Calculated properties

the gas-phase ligand exchange Rh(EtCp)(chd) + AlH3 → RhH(chd) + AlH2(EtCp) (chd: 1,3-cyclohexadiene) was studied in ωB97X-D3(BJ), where its Rh-H distance (new bond, first product) equals 1.60 Å, its Mayer bond order between the newly bonded Rh and H atoms in the first product equals 0.90, its Hirshfeld charge of Rh in the first product equals 0.22 e, its interatomic distance R(Al-C) of the newly created bond in the second product equals 2.22 Å, its Mayer bond order of the new Al-C bond in the second product equals 1.87 and its Hirshfeld atomic charge of Al in the second reaction product equals 0.39 e.